Compound; System; Theory; Remark; Thermodynamic energy threshold E_thr at 0 K [eV]
gas-phase dissociative ionization e⁻ + SH(OMe) → S(OMe)⁺ + H + 2 e⁻; -; PBE0-D3(BJ)//ωB97X-D3(BJ); not checked against measurements; 11.99
gas-phase dissociative electron attachment e⁻ + GaMeI2 → GaMeI⁻ + I; -; r2SCAN-D4//ωB97X-D3(BJ); not checked against measurements; 1.10
Ta⁻ + Cl channel of DEA to gaseous TaCl; -; CCSD(T)//ωB97X-D3(BJ); "not checked against measurements; includes a large, rough spin-orbit shift; a ground state's spin is unsure; an atom's spin-orbit lowering may be too small"; 4.31
the gas-phase dissociative ionization e⁻ + AlMe2I → AlMeI⁺ + CH3 + 2 e⁻; -; r2SCAN-D4//ωB97X-D3(BJ); not checked against measurements; 10.01
gas-phase electron-impact dissociative ionization e + CFBr₂I → CFBrI⁺ + Br + 2e; -; CCSD(T)//ωB97X-D3(BJ); -; 10.28
IrH(CO)⁻ formation from gaseous IrH(CO)₂ by electron-induced dipolar dissociation with loss of CO⁺; -; B2GP-PLYP-D3(BJ)//ωB97X-D3(BJ); "not checked against measurements; includes a large, rough spin-orbit shift"; 14.13
the gas-phase dissociative ionization e⁻ + TaMe3 → TaMe2 + CH3⁺ + 2 e⁻; -; r2SCAN-D4//ωB97X-D3(BJ); "not checked against measurements; a ground state's spin is unsure"; 13.14
gas-phase dissociative electron attachment e⁻ + ZrCpCl2 → ZrCl2⁻ + Cp; -; B2GP-PLYP-D3(BJ)//ωB97X-D3(BJ); not checked against measurements; 3.47
gas-phase dissociative ionization e⁻ + Hdmae → CH2NMe2 + CH2OH⁺ + 2 e⁻; parent molecule: 2-dimethylaminoethanol; ωB97M-V//ωB97X-D3(BJ); -; 10.81
gas-phase electron-impact dissociative ionization e + N₂H₄ → NH₂⁺ + NH₂ + 2e; parent molecule: hydrazine; PBE0-D3(BJ)//ωB97X-D3(BJ); -; 13.80
the gas-phase ion-pair formation e⁻ + SnMe(OMe)2 → SnMe(OMe)⁻ + OCH3⁺ (rearranged) + e⁻; -; r2SCAN-D4//ωB97X-D3(BJ); not checked against measurements; 8.48
gas-phase dissociative electron attachment e⁻ + SiF3(NMe2) → SiF3⁻ + NMe2; -; B2GP-PLYP-D3(BJ)//ωB97X-D3(BJ); not checked against measurements; 2.19
the gas-phase ion-pair formation e⁻ + Al(tBu) → Al⁺ + tBu⁻ + e⁻; -; r2SCAN-D4//ωB97X-D3(BJ); not checked against measurements; 8.53
the gas-phase dissociative electron attachment e⁻ + SeH(NHMe) → SeH + NHMe⁻; -; CCSD(T)//ωB97X-D3(BJ); not checked against measurements; 1.76
gas-phase dissociative electron attachment e⁻ + AsEt2 → AsEt + C2H5⁻; -; PBE0-D3(BJ)//ωB97X-D3(BJ); not checked against measurements; 2.78
dissociative electron attachment to gas-phase GeF₄(PH₃) producing GeF₄⁻ and PH₃; -; B2GP-PLYP-D3(BJ)//ωB97X-D3(BJ); not checked against measurements; -1.27
electron-induced dipolar dissociation of gaseous SnH₂(CF₃) into H⁻ and SnH(CF₃)⁺; -; ωB97M-V//ωB97X-D3(BJ); not checked against measurements; 10.12
dissociative electron attachment to gas-phase TiF(NH₂) yielding Ti(NH₂)⁻ + F; -; ωB97M-V//ωB97X-D3(BJ); not checked against measurements; 5.75
gas-phase dissociative electron attachment e⁻ + EtNH2 → CH3CHNH2 + H⁻; parent molecule: ethylamine; ωB97M-V//ωB97X-D3(BJ); not checked against measurements; 3.08
gas-phase electron-impact dissociative ionization e + NI₃ → NI₂⁺ + I + 2e; -; B2GP-PLYP-D3(BJ)//ωB97X-D3(BJ); "not checked against measurements; a ground state's spin is unsure"; 9.95
the gas-phase dissociative electron attachment e⁻ + OsO2Cl → OsO2⁻ + Cl; -; r2SCAN-D4//ωB97X-D3(BJ); not checked against measurements; 1.56
gas-phase dissociative ionization e⁻ + Al(NEtMe)3 → Al(NEtMe)2⁺ + NEtMe + 2 e⁻; -; B2GP-PLYP-D3(BJ)//ωB97X-D3(BJ); not checked against measurements; 9.60
gas-phase dissociative ionization e⁻ + TaMe2 → TaMe + CH3⁺ + 2 e⁻; -; CCSD(T)//ωB97X-D3(BJ); "not checked against measurements; spin-contaminated"; 12.77
gas-phase dissociative ionization e⁻ + Rh(acac)(C4H6) → Rh(C4H6) + acac⁺ (rearranged) + 2 e⁻; acac: acetylacetonato, ligand: butadiene; B2GP-PLYP-D3(BJ)//ωB97X-D3(BJ); not checked against measurements; 13.00
dissociation of an isolated HfH₄ molecule into HfH₃ and H⁻ upon capture of a free electron; -; ωB97M-V//ωB97X-D3(BJ); not checked against measurements; 2.63
gas-phase ion-pair process e⁻ + MoCl₅(NCO) → MoCl₅⁺ + NCO⁻ + e⁻; -; r2SCAN-D4//ωB97X-D3(BJ); not checked against measurements; 7.49
gas-phase dissociative ionization e⁻ + n-C3F7OCH3 → CH3OCF2CFCF3⁺ (rearranged) + F + 2 e⁻; parent molecule: heptafluoropropyl methyl ether; B2GP-PLYP-D3(BJ)//ωB97X-D3(BJ); this method's mean absolute error is over its lab check's limit; 12.47
gas-phase dissociative ionization e⁻ + InMe(NMe2) → InMe + NMe2⁺ + 2 e⁻; -; ωB97M-V//ωB97X-D3(BJ); "not checked against measurements; a ground state's spin is unsure; the ion is taken intact, though it has a lower isomer"; 9.84
the gas-phase dissociative electron attachment e⁻ + ZnMe(NMe2) → ZnMe⁻ + NMe2; -; r2SCAN-D4//ωB97X-D3(BJ); not checked against measurements; 2.02
dissociation of an isolated TiCl₄(AsH₃) molecule into TiCl₃(AsH₃) and Cl⁻ upon capture of a free electron; -; ωB97M-V//ωB97X-D3(BJ); "not checked against measurements; far from the other functionals"; -0.51
gas-phase electron-impact dissociative ionization e + TaCl₃Br → TaCl₂Br⁺ + Cl + 2e; -; ωB97M-V//ωB97X-D3(BJ); not checked against measurements; 11.91
SiH₂⁺ + NSi₂H₆ + 2e⁻ channel in electron ionization of gas-phase SiH₂(NSi₂H₆); -; B2GP-PLYP-D3(BJ)//ωB97X-D3(BJ); not checked against measurements; 12.77